Compound & System & Method & Remark & Result \\
\hline
MgBr2 stacked on ZrSe2 in parallel orientation, AbC CaB registry & atomic planes listed from the bottom, A/B/C for anions, layers strained to share one in-plane unit cell & optB86b-vdW & not checked against measurements & electrostatic potential of the top vacuum region relative to the bottom one 135.6 mV \\
reaction Co(CO)3(NO)(g) + 4 SiH3Cl(g) → CoSi2(s) + 2 SiCl2(g) + 3 CO(g) + 6 H2(g) + NO(g) & - & RPBE//rev-vdW-DF2 & this method missed its lab check, putting depositions too far uphill & electronic reaction energy ΔEr 4.83 eV; Gibbs free energy of reaction at 200 °C and 1 bar partial pressure of each gas 0.21 eV; Gibbs free energy of reaction at 300 °C and 1 bar partial pressure of each gas -0.64 eV; Gibbs free energy of reaction at 400 °C and 1 bar partial pressure of each gas -1.50 eV \\
breaking of the Si-O bond in a cluster model of SiO2, Si(OSiH3)(OH)2-OSiH3, on reaction with F⁻ in the aqueous phase & 2 additional explicit water molecules, 1 M etchant, associative mechanism & ωB97M-V/SMD//B3LYP-D4 & this method missed its lab check & ΔGRC relative to isolated reactants (T = 25 °C) 5.0 kJ mol⁻¹; Gibbs free energy of the first transition state (Si-F bond formation) relative to the separated reactants at 25 °C 15.9 kJ mol⁻¹; Gibbs free energy of the intermediate (adduct) relative to the separated reactants at 25 °C 9.5 kJ mol⁻¹; Gibbs free energy of TS2 (Si–O bond cleavage) relative to the separated reactants at 25 °C 50.7 kJ mol⁻¹; Gibbs free energy change from the separated reactants to the product complex at 25 °C 21.0 kJ mol⁻¹ \\
amorphous SiO2 with 4.1 Si-CH3 per nm² & one impact of a neutral 50 eV Ar atom, incident along the normal, on a line that passes 0.98 Å from H 1.2 Å above the top and 1.54 Å from H 1.4 Å above the top, slab at 0 K, at the moment of the greatest force on the projectile & PBEsol on r2SCAN geometries & not checked against measurements; one trajectory, not a mean; a learned potential made the glass & E_pot relative to the resting slab plus the isolated projectile 9.79 eV \\
amorphous In-Ga-Zn oxide (In:Ga:Zn = 2:3:1) & Ga atom (neighbours O at 1.81, 1.85 and 1.85 Å; nearest metal In at 2.97 Å; 1.63 Å from the defect) at an O vacancy with one H 2.3 Å away (charge 0; as H on metal; the missing O was bonded to 2 In and 1 Ga; the metals nearest to the vacant site are Ga at 1.6 Å, In at 1.9 Å, In at 3.3 Å, In at 3.4 Å and Ga at 3.6 Å) & HSE06 on r2SCAN geometries & not checked against measurements; a learned potential made the glass; this method's Ga and In couplings were 30 to 70% too small in two measured radicals; the isotropic part lacks core polarization; this form is never the stable one in HSE06 & ⁶⁹Ga Fermi-contact hyperfine constant 940 MHz; smallest-magnitude ⁶⁹Ga A-tensor principal value 880 MHz; intermediate-magnitude principal value of the ⁶⁹Ga hyperfine tensor 886 MHz; largest-magnitude ⁶⁹Ga A-tensor principal component 1053 MHz \\
hydroxylated monoclinic HfO2(-111) surface (2.3 terminal OH/nm², 2.3 bridging OH/nm²) & surface Hf atom (bonded to 5 O, and to S of the adsorbate; 1.6 Å below the adsorbate-free surface's top heavy atom) beside adsorbed atomic S, coverage = 0.76/nm2 & HSE06 ΔSCF on r2SCAN+rVV10 geometries & its lab check passed, but had no case like this; its calibration, in a metal, may not carry over; a bond of the surface opens; less sure for a transition metal in a compound & EB(Hf 4f7/2) (adsorbate-free surface E_vac = 0, calibrated to one experimental line) 21.32 eV \\
c-boron nitride & defect pair of a B-site vacancy and a Si dopant on a B site, charge 0, spin 1, about Cs symmetry, nucleus: B with 4 N at 1.53 to 1.58 Å, 1.53 Å from the atom with the most spin, mean of 2 alike & r2SCAN on HSE06 geometries & - & ¹¹B quadrupolar coupling constant CQ 0.35 MHz; site spin magnetisation (Voronoi-cell integration) -0.008 electrons \\
(110) surface of silicon with every outermost atom terminated by a single hydrogen atom & etch step H2O2(g) → H2O (near the surface, with no covalent bond to it) + O (on the site's own Si and its neighbour Si), with the surface's Si-Si (the named bond) parted (the first reaction of H2O2 near the Si-Si chain bond of (*Si)(*SiH)Si(OH)2; once the site has reacted with 1 H2O), cell area 1.25 nm² & transition-state theory on HSE06-D3(BJ)//r2SCAN+rVV10 with a ωB97M-V cluster correction & r2SCAN+rVV10 missed its lab check on barriers; another bond may react more easily & base-10 logarithm of the reaction rate in s⁻¹ per unoccupied site, starting from the gaseous reactant at 1 Torr and 25 °C -11.1; base-10 logarithm of the reaction rate in s⁻¹ per unoccupied site, starting from the gaseous reactant at 1 Torr and 250 °C -5.7; base-10 logarithm of the reaction rate in s⁻¹ per unoccupied site, starting from the gaseous reactant at 1 Torr and 600 °C -2.6; log10 of the forward rate constant (s⁻¹) at 25 °C, starting from the adsorbed reactant -7.9; log10 of the forward rate constant (s⁻¹) at 250 °C, starting from the adsorbed reactant 0.9; log10 of the forward rate constant (s⁻¹) at 600 °C, starting from the adsorbed reactant 5.6 \\